Computed values

formula & space group & system & functional & result \\
\hline
SrAgSi & P6$_3$/mmc, no. 194 & - & r2SCAN & electronic density of states near the Fermi level (within about 0.2 eV) 0.794 states/eV per atom \\
tetragonal SrC$_2$ & I4/mmm, no. 139 & -1.2% biaxial strain in the (110) plane & PBEsol & strain energy 3.598 meV atom⁻¹; average in-plane stress (σ$_{xx}$ + σ$_{yy}$)/2 (tensile > 0) -2.089 GPa \\